Calculated properties

[r2SCAN+rVV10 with HSE06 band edges] film of CsGeI3(11-20) on InP(110): valence offset (film less substrate) = -0.238 eV, conduction offset (film less substrate) = -0.552 eV
[r2SCAN+rVV10 with HSE06 band edges] film of c-BN(110) on CaO(100): valence offset (film less substrate) = -0.316 eV, conduction offset (film less substrate) = 0.164 eV
[r2SCAN+rVV10 with HSE06 band edges] Immm Rb2PtS2(011) on P63mc ZnO(10-10): valence offset (film less substrate) = 1.62 eV, conduction offset (film less substrate) = 1.51 eV
[r2SCAN+rVV10 with HSE06 band edges] Fm-3m LiF(100) on Pnma SrSnO3(010): valence offset (film less substrate) = -3.00 eV, conduction offset (film less substrate) = 5.27 eV
[r2SCAN+rVV10 with HSE06 band edges] film of La2Si2O7(001) on BeO(10-10): valence offset (film less substrate) = -0.0681 eV, conduction offset (film less substrate) = -2.71 eV
[r2SCAN+rVV10 with HSE06 band edges] film of CaF2(110) on Sr3BiN(110): valence offset (film less substrate) = -7.15 eV, conduction offset (film less substrate) = 1.62 eV
[r2SCAN+rVV10 with HSE06 band edges] Fd-3m Si(110) on P21/c La2Si2O7(011): valence offset (film less substrate) = 2.52 eV, conduction offset (film less substrate) = -3.31 eV
[r2SCAN+rVV10 with HSE06 band edges] film of SrTiN2(001) on SrO(100): valence offset (film less substrate) = 1.77 eV, conduction offset (film less substrate) = -1.08 eV